Computed values

Calculations on KLaSn2Se6 (P4/mmm) with PBEsol yield a volumetric mass density of 5.151 g/cm³, a mean nearest-neighbour (NN) spacing of 2.841 angstrom, a cell length a of 5.123 angstrom, a unit cell dimension c of 10.92 angstrom and a mean distance d_avg of the 2 nearest atoms from the Se site of 2.714 angstrom. With rigid-ion Morse (force field), we obtain for SnTiSr2O6 (#87) (uniaxial strain ε = +1.6% along [001]) a volume of 12.8 Å³/atom. With PET-OMat-S (machine-learned potential), we obtain for Sn2GeSi5 (R3m) a ΔH_f of 0.13 eV atom⁻¹. Calculations on SnCdO2 (#123) with revTPSS (remark: doubtful: it includes the strain energy of another functional's geometry) yield a ΔH_f of -0.96 eV atom⁻¹. Calculations on SiGe (C2/c) (at 1 GPa) with GFN1-xTB (tight binding) yield a theoretical E_g (direct) of 0.379 eV. Calculations on Zn2AsI (#160) with PBE+D3(BJ) yield a ΔH_f of -0.31 eV atom⁻¹. With LDA, we obtain for LiGaSSe (P3m1) (remark: doubtful: it includes the strain energy of another functional's geometry) a ΔH_f of -0.68 eV atom⁻¹. Calculations on HfSSe (#156) with PBE+D3(BJ) yield a ΔH_f of -1.52 eV atom⁻¹.